compound & symmetry & case & method & result \\
\hline
NaLi2N3O6 & Imm2 & - & GGA-PBEsol & calculated VBM–CBM gap 2.05 eV \\
pyrite-type PtBi2 & Pa-3 & neutral Pt vacancy, 24-atom cell & GGA-PBEsol & average outward relaxation of the first-neighbor shell around the defect -0.099 Å; maximum change in position of a host atom 0.131 Å \\